formula; symmetry; functional; energy per atom referenced to the P63mc structure [meV/atom]
15R-ZnS; -; DFT-r2SCAN; 0.34
SiC; P3m1; PET-OMAD-S (machine-learned potential); 1.07